Calculated properties

r2SCAN gives KNdS2 in No. 166 a largest spin moment on one atom of 3.007 μB.

HSE06+SOC gives KPrTe2 in R-3m a largest spin moment on one atom of 1.836 μB and a largest orbital moment on one atom, in size of 2.755 μB.

mTASK gives a neutral La vacancy (site 2 of 2) in La3ScO6 in No. 38 (supercell size: 30 atoms) a largest spin moment on one atom of 0.577 μB.

PBEsol gives substitutional Mo on the As site in Cu3As2O8 in No. 2 (1 out of 4) (remark: not the ground state) a largest spin moment on one atom of 0.580 μB.

optPBE-vdW gives the (11-20) facet of RuTlF6 in No. 166 (11.5-Å-thick slab) a largest spin moment on one atom of 2.067 μB.

MS-B86bl predicts that substitutional Ag on the Cu site in H2CuSe2O6 in No. 14 (1 out of 4) (remark: not the ground state) has a largest spin moment on one atom of 0.680 μB.

sX-LDA gives rutile vanadium(IV) oxide in No. 136 a largest spin moment on one atom of 1.172 μB.

HSE06 gives the (10-10) facet of Fe3Co2Pt in No. 164 (7.0-Å-thick slab) (remark: doubtful: the result may have an error that comes from the set-up or the analysis) a largest spin moment on one atom of 3.397 μB.

PBEsol gives a (100) thin film of potassium trifluoromanganate (ca. 9 Å thick, outermost fluorine exchanged for chlorine) a largest spin moment on one atom of 4.338 μB.

r2SCAN gives the (10-10) facet of CsNiI3 in No. 194 (6.8-Å-thick slab) (remark: not the ground state) a largest spin moment on one atom of 1.446 μB.

HSE06 predicts that the (001) facet of V2MoO6 in No. 136 (16.5-Å-thick slab) has a largest spin moment on one atom of 1.493 μB.

LDA predicts that the (010) surface of MgVO3 in Cmcm (20.3 Å film) has a largest spin moment on one atom of 1.130 μB.

r2SCAN+rVV10 predicts that the (0001) facet of MgMn2F6 in No. 148 (5.1-Å-thick slab) has a largest spin moment on one atom of 4.425 μB.

EV93 predicts that a (001) thin film of Ni2PtF8 (about 8 Å thick, orientation given in the ordered crystal's axes, with bromine in place of the outermost fluorine) has a largest spin moment on one atom of 1.712 μB.

r2SCAN+rVV10 predicts that the (010) surface of SrCuCo2F8 in Cmmm (7.2 Å film) has a largest spin moment on one atom of 2.745 μB.

r2SCAN+rVV10 predicts that substitutional vanadium on the Ta site (site 1 of 2) in ordered TaW0.5Mo0.5S4 in No. 156 (1 out of 6) has a largest spin moment on one atom of 1.470 μB.

mBJ gives Au substituting for Mg in MgZn3S4 in I-42m (1 in 4) a largest spin moment on one atom of 0.289 μB.

HSE06 gives the (11-20) facet of MgInVCl6 in No. 149 (12.6-Å-thick slab) a largest spin moment on one atom of 1.841 μB.

r2SCAN+D3(BJ)-ATM gives a neutral Ca vacancy in CaHe2ZrF6 in No. 225 (supercell size: 40 atoms) (remark: doubtful: the cell's symmetry or starting geometry may have kept it from a lower structure) a largest spin moment on one atom of 0.275 μB.

HSE06 predicts that rocksalt neodymium monophosphide (remark: doubtful) has a largest spin moment on one atom of 2.850 μB. Experimentally, it has an ordered moment of 1.8 μB (cubic, for Nd, 4.2 K).

HSE12s gives Cr4GeSe8 in No. 166 a largest spin moment on one atom of 3.249 μB.

HSE06 gives substitutional Se on the Cl site in Rb2AuCl in No. 166 (1 out of 7) (remark: doubtful: two programs disagree under PBEsol) a largest spin moment on one atom of 0.836 μB.

r2SCAN predicts that substitutional W on the Sn site in columbite-type tin(IV) oxide (1 out of 8) (remark: doubtful: differences from other cells or methods may come from unequal k-meshes, smearings or other settings) has a largest spin moment on one atom of 0.986 μB.

PBEsol predicts that the (100) surface of YCoRuGe2 in I-4m2 (4.0 Å film) (remark: doubtful) has a largest spin moment on one atom of 0.665 μB.